{"compound": "gaseous InEt3", "system": "name: triethylindium", "method": "ωB97M-V//ωB97X-D3(BJ)", "C 2p character of the vertically ionized orbital [%]": 70, "In 5p character of the vertically ionized orbital [%]": 12, "H 1s character of the vertically ionized orbital [%]": 11, "rms radius of the hole orbital for vertical ionization [Å]": 2.2}
{"compound": "gaseous Si(vinyl)4", "system": "name: tetravinylsilane", "method": "ωB97M-V//ωB97X-D3(BJ)", "C 2p character of the vertically ionized orbital [%]": 90, "rms radius of the hole orbital for vertical ionization [Å]": 2.3}
{"compound": "gaseous AlMeCl2", "system": "name: dichloro(methyl)aluminium", "method": "ωB97M-V//ωB97X-D3(BJ)", "C 2p character of the vertically ionized orbital [%]": 46, "Cl 3p character of the vertically ionized orbital [%]": 43, "rms radius of the hole orbital for vertical ionization [Å]": 2.1}
{"compound": "gaseous AlH2Me", "system": "name: dihydrido(methyl)aluminium", "method": "ωB97M-V//ωB97X-D3(BJ)", "C 2p character of the vertically ionized orbital [%]": 54, "H 1s character of the vertically ionized orbital [%]": 26, "Al 3p character of the vertically ionized orbital [%]": 14, "rms radius of the hole orbital for vertical ionization [Å]": 1.7}
{"compound": "gaseous CHBrI", "system": "name: bromoiodomethyl radical", "method": "ωB97M-V//ωB97X-D3(BJ)", "C 2p character of the vertically ionized orbital [%]": 57, "I 5p character of the vertically ionized orbital [%]": 22, "Br 4p character of the vertically ionized orbital [%]": 18, "rms radius of the hole orbital for vertical ionization [Å]": 1.8}
{"compound": "gaseous TiCl3(acac)", "system": "name: (acetylacetonato)trichlorotitanium", "method": "ωB97M-V//ωB97X-D3(BJ)", "C 2p character of the vertically ionized orbital [%]": 58, "O 2p character of the vertically ionized orbital [%]": 29, "Cl 3p character of the vertically ionized orbital [%]": 6, "rms radius of the hole orbital for vertical ionization [Å]": 1.9}
{"compound": "gaseous CBr2I", "system": "name: dibromoiodomethyl radical", "method": "ωB97M-V//ωB97X-D3(BJ)", "C 2p character of the vertically ionized orbital [%]": 48, "Br 4p character of the vertically ionized orbital [%]": 29, "I 5p character of the vertically ionized orbital [%]": 17, "rms radius of the hole orbital for vertical ionization [Å]": 1.9}
{"compound": "gaseous InPhCl2", "system": "name: dichloro(phenyl)indium", "method": "ωB97M-V//ωB97X-D3(BJ)", "C 2p character of the vertically ionized orbital [%]": 98, "rms radius of the hole orbital for vertical ionization [Å]": 1.8}
{"compound": "gaseous Sn(allyl)Me3", "system": "name: (allyl)trimethyltin", "method": "ωB97M-V//ωB97X-D3(BJ)", "C 2p character of the vertically ionized orbital [%]": 84, "Sn 5p character of the vertically ionized orbital [%]": 9, "rms radius of the hole orbital for vertical ionization [Å]": 2.1}
{"compound": "gaseous 2-C4F8", "system": "name: (E)-octafluoro-2-butene", "method": "ωB97M-V//ωB97X-D3(BJ)", "C 2p character of the vertically ionized orbital [%]": 62, "F 2p character of the vertically ionized orbital [%]": 32, "fraction of the vertically ionized orbital outside the occupied free-atom shells [%]": 6, "rms radius of the hole orbital for vertical ionization [Å]": 1.5}
{"compound": "gaseous La(tBu)Cl2", "system": "name: (tert-butyl)dichlorolanthanum", "method": "ωB97M-V//ωB97X-D3(BJ)", "C 2p character of the vertically ionized orbital [%]": 56, "La 5d character of the vertically ionized orbital [%]": 18, "H 1s character of the vertically ionized orbital [%]": 16, "fraction of the vertically ionized orbital outside the occupied free-atom shells [%]": 5, "rms radius of the hole orbital for vertical ionization [Å]": 1.8}
{"compound": "gaseous Ni(EtCp)F", "system": "name: (ethylcyclopentadienyl)fluoronickel", "method": "ωB97M-V//ωB97X-D3(BJ)", "remark": "spin-contaminated", "C 2p character of the vertically ionized orbital [%]": 84, "Ni 3d character of the vertically ionized orbital [%]": 9, "rms radius of the hole orbital for vertical ionization [Å]": 1.9}
{"compound": "gaseous IrCp(CO)(py)", "system": "name: carbonyl(cyclopentadienyl)(pyridine)iridium", "method": "ωB97M-V//ωB97X-D3(BJ)", "C 2p character of the vertically ionized orbital [%]": 46, "Ir 5d character of the vertically ionized orbital [%]": 44, "O 2p character of the vertically ionized orbital [%]": 6, "rms radius of the hole orbital for vertical ionization [Å]": 2.0}
{"compound": "gaseous n-C3F7", "system": "name: heptafluoropropyl radical", "method": "ωB97M-V//ωB97X-D3(BJ)", "C 2p character of the vertically ionized orbital [%]": 58, "F 2p character of the vertically ionized orbital [%]": 27, "C 2s character of the vertically ionized orbital [%]": 10, "fraction of the vertically ionized orbital outside the occupied free-atom shells [%]": 6, "rms radius of the hole orbital for vertical ionization [Å]": 1.4}
{"compound": "gaseous C5Me5H", "system": "name: pentamethylcyclopentadiene", "method": "ωB97M-V//ωB97X-D3(BJ)", "C 2p character of the vertically ionized orbital [%]": 89, "H 1s character of the vertically ionized orbital [%]": 10, "rms radius of the hole orbital for vertical ionization [Å]": 1.9}
{"compound": "gaseous AlMe3(OMe2)", "system": "name: (dimethyl ether)trimethylaluminium", "method": "ωB97M-V//ωB97X-D3(BJ)", "C 2p character of the vertically ionized orbital [%]": 77, "Al 3p character of the vertically ionized orbital [%]": 8, "H 1s character of the vertically ionized orbital [%]": 6, "C 2s character of the vertically ionized orbital [%]": 6, "rms radius of the hole orbital for vertical ionization [Å]": 1.9}
{"compound": "gaseous InMe3(CO)", "system": "name: carbonyltrimethylindium", "method": "ωB97M-V//ωB97X-D3(BJ)", "C 2p character of the vertically ionized orbital [%]": 76, "In 5p character of the vertically ionized orbital [%]": 11, "H 1s character of the vertically ionized orbital [%]": 5, "C 2s character of the vertically ionized orbital [%]": 4, "rms radius of the hole orbital for vertical ionization [Å]": 2.0}
{"compound": "gaseous IrCp(C2H4)2", "system": "name: (cyclopentadienyl)bis(ethylene)iridium", "method": "ωB97M-V//ωB97X-D3(BJ)", "C 2p character of the vertically ionized orbital [%]": 74, "Ir 5d character of the vertically ionized orbital [%]": 19, "rms radius of the hole orbital for vertical ionization [Å]": 2.1}
{"compound": "gaseous HfCpMe3", "system": "name: (cyclopentadienyl)trimethylhafnium", "method": "ωB97M-V//ωB97X-D3(BJ)", "C 2p character of the vertically ionized orbital [%]": 83, "Hf 5d character of the vertically ionized orbital [%]": 8, "rms radius of the hole orbital for vertical ionization [Å]": 2.3}
{"compound": "gaseous AsH2Ph", "system": "name: phenylarsine", "method": "ωB97M-V//ωB97X-D3(BJ)", "C 2p character of the vertically ionized orbital [%]": 93, "H 1s character of the vertically ionized orbital [%]": 4, "rms radius of the hole orbital for vertical ionization [Å]": 1.9}
{"compound": "gaseous GeMe3(tBu)", "system": "name: (tert-butyl)trimethylgermane", "method": "ωB97M-V//ωB97X-D3(BJ)", "C 2p character of the vertically ionized orbital [%]": 59, "Ge 4p character of the vertically ionized orbital [%]": 18, "H 1s character of the vertically ionized orbital [%]": 18, "rms radius of the hole orbital for vertical ionization [Å]": 2.0}
{"compound": "gaseous GeMe3(CH2Ph)", "system": "name: (benzyl)trimethylgermane", "method": "ωB97M-V//ωB97X-D3(BJ)", "C 2p character of the vertically ionized orbital [%]": 90, "Ge 4p character of the vertically ionized orbital [%]": 5, "rms radius of the hole orbital for vertical ionization [Å]": 2.3}
{"compound": "gaseous Sn(acac)2", "system": "name: bis(acetylacetonato)tin", "method": "ωB97M-V//ωB97X-D3(BJ)", "C 2p character of the vertically ionized orbital [%]": 61, "O 2p character of the vertically ionized orbital [%]": 34, "rms radius of the hole orbital for vertical ionization [Å]": 1.7}
{"compound": "gaseous Ga(CH2SiMe3)Cl2", "system": "name: dichloro(trimethylsilylmethyl)gallium", "method": "ωB97M-V//ωB97X-D3(BJ)", "C 2p character of the vertically ionized orbital [%]": 61, "Cl 3p character of the vertically ionized orbital [%]": 22, "Si 3p character of the vertically ionized orbital [%]": 6, "rms radius of the hole orbital for vertical ionization [Å]": 2.4}
{"compound": "gaseous Ge(iPr)Cl3", "system": "name: trichloro(isopropyl)germane", "method": "ωB97M-V//ωB97X-D3(BJ)", "C 2p character of the vertically ionized orbital [%]": 40, "Cl 3p character of the vertically ionized orbital [%]": 38, "H 1s character of the vertically ionized orbital [%]": 12, "Ge 4p character of the vertically ionized orbital [%]": 5, "rms radius of the hole orbital for vertical ionization [Å]": 2.3}
{"compound": "gaseous IrCp(CO)(NH3)", "system": "name: ammine(carbonyl)(cyclopentadienyl)iridium", "method": "ωB97M-V//ωB97X-D3(BJ)", "C 2p character of the vertically ionized orbital [%]": 46, "Ir 5d character of the vertically ionized orbital [%]": 44, "O 2p character of the vertically ionized orbital [%]": 6, "rms radius of the hole orbital for vertical ionization [Å]": 2.0}
{"compound": "gaseous n-C4H10", "system": "name: butane", "method": "ωB97M-V//ωB97X-D3(BJ)", "C 2p character of the vertically ionized orbital [%]": 64, "H 1s character of the vertically ionized orbital [%]": 34, "rms radius of the hole orbital for vertical ionization [Å]": 1.9}
{"compound": "gaseous InEtCl2", "system": "name: dichloro(ethyl)indium", "method": "ωB97M-V//ωB97X-D3(BJ)", "C 2p character of the vertically ionized orbital [%]": 46, "Cl 3p character of the vertically ionized orbital [%]": 33, "H 1s character of the vertically ionized orbital [%]": 9, "In 5s character of the vertically ionized orbital [%]": 5, "rms radius of the hole orbital for vertical ionization [Å]": 2.3}
{"compound": "gaseous Ga(allyl)3", "system": "name: tris(allyl)gallium", "method": "ωB97M-V//ωB97X-D3(BJ)", "C 2p character of the vertically ionized orbital [%]": 86, "Ga 4p character of the vertically ionized orbital [%]": 7, "rms radius of the hole orbital for vertical ionization [Å]": 2.7}
{"compound": "gaseous Me2C=CH2", "system": "name: isobutene", "method": "ωB97M-V//ωB97X-D3(BJ)", "C 2p character of the vertically ionized orbital [%]": 87, "H 1s character of the vertically ionized orbital [%]": 11, "rms radius of the hole orbital for vertical ionization [Å]": 1.5}
{"compound": "gaseous InF3(py)", "system": "name: trifluoro(pyridine)indium", "method": "ωB97M-V//ωB97X-D3(BJ)", "C 2p character of the vertically ionized orbital [%]": 97, "rms radius of the hole orbital for vertical ionization [Å]": 1.7}
{"compound": "gaseous Al(allyl)Me2", "system": "name: (allyl)dimethylaluminium", "method": "ωB97M-V//ωB97X-D3(BJ)", "C 2p character of the vertically ionized orbital [%]": 84, "Al 3p character of the vertically ionized orbital [%]": 8, "rms radius of the hole orbital for vertical ionization [Å]": 1.8}